Simulation summary

Task: estimate the r²SCAN+rVV10 result for Zn adatom on free-standing O-doped 1H-MoTe$_{2}$ monolayer (one upper-face Te replaced by O) (where it lands from above, in a periodic sheet of 63 atoms).
Answer: highest filled level relative to the vacuum (on the atom's side) -5.21 eV and lowest empty level relative to the vacuum (on the atom's side) -4.08 eV

Task: estimate the rev-vdW-DF2 on r²SCAN+rVV10 geometries result for the reaction Si-N + H2 → Si-H + H-N of one molecule with one Si-N bond in amorphous Si4O5N2 (mean over 3 typical bonds) (remark: the same calculation in r2SCAN+rVV10 missed its lab check on reaction energies; a learned potential made the glass; at some sites the attacked bond doesn't fully break).
Answer: reaction energy (from the free gas and the empty glass, negative if favourable) 1.41 eV

Task: estimate the LAK on r²SCAN geometries result for an O atom (bonded to 2 In and 2 Zn; 2.90 Å from the defect) at an O vacancy holding one H (charge +1; as H on metal; the missing O was bonded to 2 In and 2 Zn; nearest metals Zn at 1.7 Å, In at 2.2 Å, In at 2.5 Å, Zn at 2.7 Å and Ga at 3.2 Å) in amorphous In-Ga-Zn oxide (In:Ga:Zn = 1:1:2) (remark: such values missed their lab check; a learned potential made the glass).
Answer: quadrupole coupling C_Q of ¹⁷O 2.23 MHz

Q: What does r²SCAN on HSE06 geometries give for N$_\text{O}$-v$_\text{Mg}$ in magnesium oxide (charge -1, spin 1, about C2v symmetry, nucleus: Mg with 5 O at 2.03 to 2.15 Å and 1 N at 2.19 Å, 2.19 Å from the atom with the most spin, mean of 4 alike) (remark: the isotropic part lacks core polarization)?
A: The isotropic ²⁵Mg hyperfine coupling a is 1.75 MHz and the axial ²⁵Mg hyperfine coupling b (A∥ = a + 2b) is -0.50 MHz.

Q: What does HSE06 give for F on Te's site next to a vacancy of Cd in zinc-blende CdTe (space group F-43m) (in its lowest form at each charge) (remark: not checked against measurements)?
A: The relaxation volume (charge -1, Fermi level at the valence band top) is -27.2 Å³, the relaxation volume (charge -1, Fermi level at the conduction band bottom) is -40.9 Å³, the slope of the formation energy with tensile biaxial strain in the (001) plane (charge -1, Fermi level at the valence band top, minimum over orientations) is 33 meV/%, the slope of the formation energy with tensile biaxial strain in the (001) plane (charge -1, Fermi level at the valence band top, maximum over orientations) is 76 meV/%, the slope of the formation energy with tensile strain under uniaxial stress along [110] (charge -1, Fermi level at the valence band top, minimum over orientations) is 15 meV/% and the slope of the formation energy with tensile strain under uniaxial stress along [110] (charge -1, Fermi level at the valence band top, maximum over orientations) is 61 meV/%.

Q: What does DD-PBE0 on HSE06 geometries give for Y$_\text{Al}$-N$_\text{i}$ in aluminum nitride (charge +2, spin 1/2, about C1 symmetry, nucleus: N with 4 Al at 1.82 to 1.91 Å, 3.33 Å from the atom with the most spin)?
A: The isotropic ¹⁴N hyperfine coupling a is 5.31 MHz, the axial ¹⁴N hyperfine coupling b (A∥ = a + 2b) is 1.62 MHz, the quadrupole coupling eQVzz/h of ¹⁴N is -0.43 MHz and the net spin on the atom (in its Voronoi cell) is 0.028 electrons.

Task: estimate the r²SCAN molecular dynamics result for the recoil ejection of AlF from the surface of clean Al(111) + 7.3 F/nm² (kick along the outward normal to the group AlF as a whole with ligands that it shared with its neighbours, which has 7 Al-Al and 1 F-Al bonds to the surface and whose Al lies 4.69 Å below the highest atom, 0.83 nm² cell at 0 K) (remark: this method missed its lab check on differences between elements' cohesive energies; the threshold for a recoil of one of its atoms alone could be quite different).
Answer: threshold recoil energy 5.22 eV and ratio of the threshold recoil energy to the frozen-atom removal energy 1.25

Task: estimate the r²SCAN with semicore states result for an O atom (bonded to 1 In, 1 Ga and 2 Zn at 1.93 to 2.13 Å) in amorphous multicomponent oxide with In, Ga and Zn cations in a mole ratio of 2:1:3 (defect-free, quenched sample 3) (remark: such values missed their lab check; a learned potential made the glass).
Answer: quadrupole coupling C_Q of ¹⁷O 1.88 MHz